When a (10-11)-oriented surface of TiAu3Zn3 (#148) (11.0 Å film) is calculated with hybrid DFT (HSE06), the D(E) averaged from about 0.2 eV below to about 0.2 eV above E_F is 0.290 states/eV per atom, the spin polarization near the Fermi level is -5.94 % and the largest single-site spin moment (m_max) is 0.770 Bohr magnetons.